## Ni₃Ti₃Te₂O₁₆ (Cm, monoclinic)
r²SCAN+U results
electrons per atom (filled shells, Te 5p): 1.2
band centre from the valence band top (filled shells, Te 5p): -6.13 eV
electrons per atom (filled shells, O 2p): 4.9
band centre from the valence band top (filled shells, O 2p): -3.13 eV

## EuMnH₅ (Pnma, orthorhombic)
DFT (r2SCAN) results
magnetisation: 0.96 T
spin polarisation at Fermi level: 91 %